Simulation summary

When a single Ru adatom at a densely packed step edge of Mo(110) is calculated with transition-state theory on PBEsol with r2SCAN+rVV10's prefactor (remark: the same calculation in r2SCAN+rVV10 missed its lab check on barriers), the hop frequency per pathway along the bottom of the step at 25 °C is 46 s⁻¹, the hop frequency per pathway along the bottom of the step at 100 °C is 6600 s⁻¹, the hop frequency per pathway along the bottom of the step at 250 °C is 1.9e+06 s⁻¹ and the hop frequency per pathway along the bottom of the step at 400 °C is 4.4e+07 s⁻¹.

When a single Ir adatom at a B-type step on Ir(111) with Mn in every other edge site is calculated with transition-state theory on RPBE with PBEsol's prefactor (remark: the same calculation in r2SCAN+rVV10 missed its lab check on barriers; the adatom is metastable, as it's lower once it enters or rearranges the surface; the added element's arrangement is assumed; the prefactor is assumed, and may be tenfold off), the hop frequency per pathway along the bottom of the step at 25 °C is 2.1 s⁻¹, the hop frequency per pathway along the bottom of the step at 100 °C is 570 s⁻¹, the hop frequency per pathway along the bottom of the step at 250 °C is 330000 s⁻¹ and the hop frequency per pathway along the bottom of the step at 400 °C is 1.1e+07 s⁻¹.

We ran transition-state theory on RPBE with r2SCAN+rVV10's prefactor on a single tantalum adatom at the B-type step edge, with its triangular microfacet, on copper (111) (remark: the same calculation in r2SCAN+rVV10 missed its lab check on barriers; the adatom is metastable, as it's lower once it enters or rearranges the surface; functionals disagree on its spin) and found that its hop frequency per pathway along the bottom of the step at 25 °C is 1.5e+07 s⁻¹, its hop frequency per pathway along the bottom of the step at 100 °C is 1.6e+08 s⁻¹, its hop frequency per pathway along the bottom of the step at 250 °C is 2.4e+09 s⁻¹ and its hop frequency per pathway along the bottom of the step at 400 °C is 1.1e+10 s⁻¹.

When an Rh self-adatom at a close-packed step on Rh(100) is calculated with transition-state theory on PBEsol (remark: the same calculation in r2SCAN+rVV10 missed its lab check on barriers), the hop frequency per pathway along the bottom of the step at 25 °C is 0.12 s⁻¹, the hop frequency per pathway along the bottom of the step at 100 °C is 65 s⁻¹, the hop frequency per pathway along the bottom of the step at 250 °C is 86000 s⁻¹ and the hop frequency per pathway along the bottom of the step at 400 °C is 4.6e+06 s⁻¹.

When a lone Ru adatom at an A step (square microfacet) of Ru(0001), with Ag at every third step-edge site is calculated with transition-state theory on RPBE with PBEsol's prefactor (remark: the same calculation in r2SCAN+rVV10 missed its lab check on barriers; the adatom is metastable, as it's lower once it enters or rearranges the surface; the added element's arrangement is assumed), the hop frequency per pathway along the bottom of the step at 25 °C is 4e-13 s⁻¹, the hop frequency per pathway along the bottom of the step at 100 °C is 4.5e-08 s⁻¹, the hop frequency per pathway along the bottom of the step at 250 °C is 0.026 s⁻¹ and the hop frequency per pathway along the bottom of the step at 400 °C is 40 s⁻¹.